Computed values

Task: estimate the DD-PBE0 on HSE06 geometries result for the complex formed by a Ca dopant on a Zr site and a Cl dopant on an O site in monoclinic zirconia (P21/c) (charge 0, spin 1/2, on the O site with 3 Zr at a mean 2.09 Å, about C1 symmetry, nucleus: O with 3 Zr at 2.06 to 2.18 Å, 2.44 Å from the atom with the most spin) (remark: this charge is never the stable one; the sign means little, as η is near 1).
Answer: ¹⁷O NQCC -1.49 MHz

Q: What does CCSD(T)//ωB97X-D3(BJ) give for the dissociation of gaseous Fe(CO)5 into Fe(CO)4 and CO (remark: not checked against measurements; some of this molecule's thresholds have a large triples correction; a ground state's spin is unsure)?
A: The bond strength (BDE, 0 K) is 1.87 eV.